DFT results

DFT-r2SCAN predicts that SrCaMgTeO₆ (space group Cm) has an average distance from Sr to its 12 nearest neighbors of 2.792 angstrom and an average distance from Ca to its 12 nearest neighbors of 2.785 angstrom.